Within r2SCAN on r2SCAN+rVV10 geometries, a surface Ru atom (bonded to 9 Ru, and to 2 C of the adsorbate; level with the adsorbate-free surface's top heavy atom; one of 2 alike) beside intact adsorbed pyridine on clean Ru(0001) (coverage 0.99 per nm²) is found to have a Bader charge on Ru in the ground state of 0.09 e and a Bader charge of Ru with the core hole (hole charge included) of -0.20 e.
Within r2SCAN on r2SCAN+rVV10 geometries, a surface Ru atom (bonded to 6 Al and 4 Ru, and to Cl of the adsorbate; level with the adsorbate-free surface's top heavy atom; one of 3 alike) beside reacted WOCl4 (split into Cl3OW (on Al and Ru) and Cl (on Al and Ru)) on clean (110) surface of RuAl (coverage 1.00 per nm²) (remark: other products may be lower) is found to have a Bader charge on Ru in the ground state of -1.62 e, a Bader charge of Ru with the core hole (hole charge included) of -1.49 e and a max–min spread in initial-state Ru 3d5/2 chemical shifts among like atoms of 0.15 eV.